Computed values

Task: estimate the r2SCAN + SOC result for F8Ge3 (P21/c, no. 14).
Answer: r2SCAN gap with the coupling 5.04 eV

Q: What does r²SCAN give for B2Mg2Rh5Si (P4/mbm, no. 127)?
A: The shear modulus is 107 GPa, the Young's modulus is 276 GPa, the Poisson ratio is 0.29, the density is 8.23 g/cm³, the hydrostatic bulk modulus is 218 GPa and the universal anisotropy index is 0.18.

Q: What does r²SCAN give for LiMnHfS4 (Imma)?
A: The mean electron mass is 0.96 m_e.

Task: estimate the r²SCAN result for Hf3FeRu2 (P4/mmm).
Answer: states at the Fermi level per eV per atom of its element (Hf 5d) 0.19, states at the Fermi level per eV per atom of its element (Fe 3d) 0.27 and states at the Fermi level per eV per atom of its element (Ru 4d) 0.13

Q: What does r²SCAN give for Sc2FePd9 (P4/mmm)?
A: The site moments (Sc) is -0.03 μB and the site moments (Fe) is 3.60 μB.

Q: What does r2SCAN+rVV10 give for C5H6N4O (P21, no. 4)?
A: The shear modulus is 9.2 GPa, the Young's modulus is 23.9 GPa, the Poisson ratio is 0.29, the density is 1.66 g/cm³, the hydrostatic bulk modulus is 18.1 GPa and the universal anisotropy index is 1.1.

Q: What does r²SCAN give for CoFeV (I4mm, no. 107)?
A: The electrons per atom (filled shells, V 3d) is 4.0, the band centre from the Fermi level (filled shells, V 3d) is -2.43 eV, the electrons per atom (filled shells, Fe 3d) is 6.7, the band centre from the Fermi level (filled shells, Fe 3d) is -3.15 eV, the electrons per atom (filled shells, Co 3d) is 7.7 and the band centre from the Fermi level (filled shells, Co 3d) is -3.07 eV.

Q: What does r²SCAN give for La2AgAu4Ge3 (P-4m2)?
A: The plasma frequency is 4.06 eV, the rms Fermi velocity is 5.21 ×10⁵ m/s, the resistivity times mean free path is 19.2 ×10⁻¹⁶ Ω m², the lowest plasma frequency is 3.59 eV, the highest plasma frequency is 4.27 eV and the resistivity times mean free path along best axis is 17.4 ×10⁻¹⁶ Ω m².

Task: estimate the r²SCAN result for the 99Ru Mössbauer spectrum of Y2NiRu (Amm2).
Answer: isomer shift against Ru metal (Ru) 0.17 mm/s, quadrupole coupling (Ru) -0.28 mm/s, field gradient Vzz (Ru) -3.62 ×10²¹ V/m² and field gradient's asymmetry (Ru) 0.80

Task: estimate the r2SCAN+U+rVV10 result for Cl8CrGa2 (C2/m, no. 12).
Answer: net moment 0.0 μB/atom

Q: What does r²SCAN give for AlFeSc (Imma, no. 74)?
A: The unscreened plasma energy of free electrons is 3.80 eV, the least unscreened plasma energy over polarisations is 3.11 eV, the lowest plasmon is 15.51 eV, the plasmonic quality −ε1/ε2 at 633 nm is 0.15, the sunlight absorbed by an opaque piece is 42 % and the daylight through a 10 nm film is 29 %.

Task: estimate the r2SCAN+rVV10 result for PrNdGeI2 (P3m1) (remark: 4f levels left out).
Answer: energy above hull 2 meV/atom, density 5.69 g/cm³ and formation energy with spin-orbit coupling -1.426 eV/atom

Task: estimate the r2SCAN+rVV10 result for AgHgI2 (P-1, no. 2).
Answer: shear modulus 5.9 GPa, Young's modulus 15.8 GPa, Poisson ratio 0.35, density 6.91 g/cm³, hydrostatic bulk modulus 15.5 GPa and universal anisotropy index 3.5

In experiments on EuSi (Cmcm), the density is 5.693 g/cm³ (X-ray).
Task: estimate the r²SCAN result for europium monosilicide (EuSi) (Cmcm, no. 63).
Answer: shear modulus 37.7 GPa, Young's modulus 91.8 GPa, Poisson ratio 0.22, density 5.99 g/cm³, hydrostatic bulk modulus 54.1 GPa and universal anisotropy index 0.49

Q: What does r²SCAN give for IrTa2V (Fm-3m, no. 225)?
A: The nearest neighbours (Ta–Ir) is 2.73 Å and the nearest neighbours (Ta–V) is 2.73 Å.

Task: estimate the HSE06 result for CrF6FrZn (Imma, no. 74).
Answer: sizes of the largest moments within atomic spheres (Cr) 2.42 μB

Q: What does r²SCAN give for CaLaRhAu (Amm2)?
A: The plasma frequency is 3.66 eV, the rms Fermi velocity is 4.79 ×10⁵ m/s, the resistivity times mean free path is 18.9 ×10⁻¹⁶ Ω m², the lowest plasma frequency is 3.43 eV, the highest plasma frequency is 3.98 eV and the resistivity times mean free path along best axis is 15.6 ×10⁻¹⁶ Ω m².

Task: estimate the r2SCAN+rVV10 shifted to the HSE06 gap result for C20H20F4N8O10 (P-1).
Answer: onset of direct absorption at 1 per μm 4.33 eV, theoretical onset above band gap 0.02 eV, onset of direct absorption at 10 per μm 4.49 eV, direct absorption at 589 nm 0.00 per μm and efficiency of an ideal solar cell 0.5 μm thick by direct absorption 0.0 %

Q: What does r2SCAN+rVV10 give for CdNaRbTe2 (I-4m2, no. 119)?
A: The volume is 34 Å³/atom.

Task: estimate the r²SCAN result for IrU (Cmcm, no. 63).
Answer: plasma frequency 3.15 eV, rms Fermi velocity 2.35 ×10⁵ m/s, resistivity times mean free path 13.6 ×10⁻¹⁶ Ω m², lowest plasma frequency 2.35 eV, highest plasma frequency 3.71 eV and resistivity times mean free path along best axis 9.50 ×10⁻¹⁶ Ω m²

Task: estimate the r2SCAN+rVV10 shifted to the HSE06 gap result for BiS6Y3 (R-3, no. 148).
Answer: refractive index at 589 nm (across c) 2.77 and refractive index at 589 nm (along c) 2.72

Task: estimate the r²SCAN result for Ca2Pd2Zn3 (C2/m, no. 12).
Answer: volume 20 Å³/atom

Q: What does r²SCAN give for Am2Fe2O3Se2 (I4/mmm, no. 139)?
A: The theoretical band gap is 0.0 eV.

Task: estimate the r²SCAN result for AlAu4Cu2 (I4/mmm, no. 139).
Answer: elastic constant (C11) 171 GPa, elastic constant (C12) 123 GPa, elastic constant (C13) 128 GPa, elastic constant (C33) 144 GPa, elastic constant (C44) 62.6 GPa and elastic constant (C66) 46.6 GPa

Q: What does r²SCAN give for CaSnO3 (Imma)?
A: The mean electron mass is 0.39 m_e.

Q: What does r2SCAN+rVV10 shifted to the HSE06 gap give for BrClHSc (P-6m2, no. 187)?
A: The refractive index at long wavelengths is 2.19, the electronic permittivity is 4.78, the refractive index at 589 nm is 2.28, the birefringence at long wavelengths is 0.138, the birefringence at 589 nm is 0.176 and the Abbe number is 18.

Q: What does r²SCAN give for AgAuZn3 (Cmcm, no. 63)?
A: The reflectance (450 nm) is 73 %, the reflectance (550 nm) is 72 %, the reflectance (633 nm) is 73 % and the reflectance (650 nm) is 74 %.

Q: What does r2SCAN+rVV10 give for Ba5OSb3 (I4/mcm, no. 140)?
A: The energy above hull is 15 meV/atom, the cohesive energy is 4.15 eV/atom, the density is 5.35 g/cm³ and the formation energy with spin-orbit coupling is -1.673 eV/atom.

Task: estimate the r²SCAN result for Co4Al3Ge (Pmmm).
Answer: electrons per atom (filled shells, Ge 4p) 2.9 and band centre from the Fermi level (filled shells, Ge 4p) -5.25 eV

Task: estimate the r²SCAN result for Au3BaSn (P4/nmm, no. 129).
Answer: nearest neighbours (Au–Sn) 2.68 Å and nearest neighbours (Ba–Au) 3.57 Å

Task: estimate the r²SCAN result for Ba3In2O6Y (P-3m1, no. 164).
Answer: mean Bader charge (Ba) 1.52 e, mean Bader charge (Y) 2.18 e, mean Bader charge (In) 0.85 e and mean Bader charge (O) -1.40 e

Q: What does r²SCAN give for Zr3Ta2C5 (R-3m)?
A: The reflectance (450 nm) is 38 %, the reflectance (550 nm) is 31 %, the reflectance (633 nm) is 27 % and the reflectance (650 nm) is 27 %.